DFT results

- monoclinic Y5Fe2O12 (space group #12): r2SCAN+U volume 12.7 Å³ per atom
- monoclinic Na2MgMnO4 (space group #10): r2SCAN+U volume 10.1 Å³ per atom
- hexagonal BaBe3O4 (space group #190): PBEsol, fully quasi-harmonic mean linear thermal expansion at 300 K in the full quasi-harmonic approximation by PBEsol 7.1 10⁻⁶/K
- trigonal TlAu3Te2 (space group #164): r2SCAN+rVV10 volume 30.2 Å³ per atom
- tetragonal LaSbTe (space group #129): rev-vdW-DF2 energy of formation -1.30 eV per atom
- cubic CsRb3F4 (space group #221): GGA-PBE net moment 0.00 μB per atom
- orthorhombic VNi2B4 (space group #71): r²SCAN energy of formation -0.48 eV per atom
- K2AgFeF6 (space group Fm-3m): r²SCAN density 3.76 g/cm³, energy above competing phases 17 meV/atom, cohesive energy 3.99 eV/atom